At the HSE level, Cs<sub>7</sub>InAs<sub>8</sub>S<sub>16</sub> [P1, No. 1] shows a theoretical E<sub>g</sub> (direct) of 2.48 eV.
At the HSE level, La<sub>2</sub>O<sub>2</sub>(SeO<sub>4</sub>) [C2/c, No. 15] shows a theoretical E<sub>g</sub> (direct) of 5.64 eV and a theoretical density of 5.81 g/cm^3.
At the HSE level, Ru<sub>3</sub>Ga<sub>2</sub>As<sub>5</sub> [I-43m, No. 217] shows a theoretical E<sub>g</sub> (direct) of 1.09 eV.
According to HSE, K<sub>2</sub>CdO<sub>2</sub> [Pbcn, No. 60] has a theoretical E<sub>g</sub> (direct) of 2.85 eV and a theoretical E<sub>gap</sub> with SO coupling of 2.79 eV.